Calculated properties

- 2H-BaNiO3 in P63/mmc, No. 194: PBEsol+U calculated widest DOS gap near the Fermi level EF 1.513 eV, calculated HOMO-LUMO gap 1.513 eV
- 1T-SnSe2 in P-3m1, Ag substituting for Sn, 1 in 9: HSE06 calculated widest DOS gap near the Fermi level EF 0.759 eV, calculated HOMO-LUMO gap 0.000 eV [measured: SnSe2 (P-3m1): band gap = 1.0 eV (n-type)]
- A15 Nb3Sn in Pm-3n, Co substituting for Sn, 1 in 8: vdW-DF2 energy of substitution 0.2 eV
- Pd3Ni in C2/m, Co substituting for Ni, 1 in 8: r2SCAN near-Fermi-level density of states (DOS, window half-width ≈ 0.4 eV) 1.006 states/eV per atom, spin polarisation near the Fermi level -48.06 %, total magnetic moment per cell 17.9 μB, max. atomic spin moment ms 2.335 μB
- ZrTa2N in P4/nmm, No. 129, (1 0 0) surface, 9.9 Å film: HSE06 (remark: doubtful: it includes the strain energy of another functional's geometry) E_surf 2.7 J/m2
- Ga4Al3N5P2 in Cm, No. 8: HSE06 calculated widest DOS gap near the Fermi level EF 0.352 eV, calculated HOMO-LUMO gap 0.352 eV
- MgLaZn2In in I-4m2, No. 119: r2SCAN mean atomic volume 22 Å3/atom
- Nb3Au in Pm-3n, Zn substituting for Nb, 1 in 24: r2SCAN near-Fermi-level density of states (DOS, window half-width ≈ 0.4 eV) 1.023 states/eV per atom
- CdHgSSe in P3m1, No. 156, (11-20) surface, 6.3 Å film: LDA ionization energy 5.9 eV
- RuRh7Pt4 in P-3m1, Au substituting for Rh (site 4 of 4), 14.3% Au: vdW-DF3-opt1 near-Fermi-level density of states (DOS, window half-width ≈ 0.4 eV) 1.384 states/eV per atom
- SrPtIn in P213, (001) surface, 10.5 Å film: HISS work function Φ 3.6 eV
- LiMnBO3 in P-6, No. 174, neutral V_{O} defect (site 3 of 3), 36-atom cell: r2SCAN (remark: not the ground state) total magnetic moment per cell 30 μB, max. atomic spin moment ms 4.362 μB